Calculated properties

We ran r2SCAN meta-GGA on Hf2PtAu(001) surface [P21/m, no. 11] (12.6 Å film) and found that its mean NN distance is 2.709 Å, its z_max − z_min of the slab's atomic positions is 11.50 Å and its shortest interatomic distance d_min is 2.628 Å.